formula, space group, method, energy above hull [meV/atom], cohesive energy [eV/atom], density [g/cm³], formation energy with spin-orbit coupling [eV/atom]
monoclinic In3SbS6, P21/m, r²SCAN+rVV10, 32, 3.55, 4.76, -0.629